DFT results

Calculations on GaAl3B2N6 [P3m1] (at 12 GPa) with DFT (PBEsol) yield a length of lattice vector a of 2.906 Å, a cell parameter along the c axis of 14.28 Å, a mass density of 4.075 g/cm³, a mean nearest-neighbour (NN) spacing of 1.703 Å, a shortest center-to-vertex distance in the Al coordination polyhedron of 1.808 Å and a distance from aluminum to the furthest atom in its first coordination sphere of 1.864 Å.
Calculations on MgFeTe2 [P-4m2] with revPBE (remark: not the ground state) yield a magnetization M of 1.00 μ_B/atom.
With DFT (PBE), we obtain for LiSbTi2S6 [R3] (+1.5% uniaxial strain along [0001]) a me* of 1.07 mₑ.
With DFT-LDA, we obtain for Zn₄TeSSe₂ [P3m1] (biaxial ε∥ = -2%, (0001) plane) (remark: doubtful: the gap is so narrow that the bands may be inverted) an orientationally averaged effective hole mass (harmonic average) of 0.245 mₑ.